Simulation summary

At the r²SCAN level, ZrGeO4 (zirconium germanate) [Cmmm] (-2.25% biaxial strain parallel to (010), zero out-of-plane strain) shows a mean distance to the nearest neighbour of 1.898 Å, a shortest distance from O to its first shell of neighbours of 1.829 Å and a longest distance from O to its first shell of neighbours of 2.113 Å.
At the GFN1-xTB (tight binding) level, B4P3Sb [Amm2] shows a volume of 13.1 Å³/atom.